First-principles data

Within r2SCAN meta-GGA, In₅Zn₃Ba₂ [Ibam] is found to have an average volume per atom of 26.5 Å³/atom.
Within r2SCAN+U, MoLiF₆ [C2/m] is found to have a saturation magnetisation μ_0M_s of 0.11 T.
Al₆CrTi [P4/mmm] was studied in r2SCAN meta-GGA, where its first-neighbor distance r(Al–Al) equals 2.70 Å, its shortest Cr–Al bond length equals 2.70 Å and its shortest Ti–Al bond length equals 2.70 Å.
CuRhSc₂ [Pmma] was studied in r2SCAN meta-GGA, where its DOS at EF equals 0.52 per eV per atom.